Calculated properties

Task: estimate the r²SCAN result for ZrW6Mo5 [Immm, orthorhombic].
Answer: W–Mo nearest-neighbor distance 2.70 Å and Zr–W nearest-neighbor distance 2.78 Å